We ran DFT-PBE on ScInAlN3 (Cc) and found that its a is 10.27 Å, its lattice constant b is 5.912 Å and its cell length c is 5.335 Å. We ran DFT-PBE on substitutional Ga on the B site in cubic boron monophosphide (site fraction 1/27) and found that its a is 4.586 Å, its average nearest-neighbor distance at the 4-coordinate dopant site is 2.201 Å and its ΔV/V (per-atom volumes) is 2.474 %. We ran AM05 on substitutional P on the Se site (site 1 of 4) in WSSe (P3m1) (site fraction 1/12) (remark: doubtful: it includes the strain energy of another functional's geometry) and found that its substitutional energy is 1.18 eV. We ran r2SCAN+D3(BJ) on Hf2Pd (I4/mmm) and found that its density of states N(E) averaged over approximately EF ± 0.2 eV is 0.552 states/eV per atom and its ⟨vF⟩ is 5.188 10⁵ m/s. We ran PBE+D3(BJ) on Ge substituting for Sb in BiSbTe3 (R3m) (1 in 7) and found that its substitutional energy is 0.32 eV. We ran PET-OMAD-S (machine-learned potential) on a neutral W antisite on the Se site in NbWS3Se (P3m1) (vs. pure elements, 24 atoms/cell) (remark: doubtful: it includes the strain energy of another functional's geometry) and found that its E_form is 4.27 eV. We ran MS2 on Mg2GaAl3O8 (P1) and found that its calculated largest eigenvalue gap in the neighborhood of the Fermi level is 3.784 eV and its calculated energy of the lowest unoccupied state relative to the highest occupied state is 3.784 eV. We ran DFT-PBE on indium gallium zinc oxide (InGaZnO4) (Cm) (remark: doubtful) and found that its harmonic mean of the directional hole effective masses is 1.071 mₑ.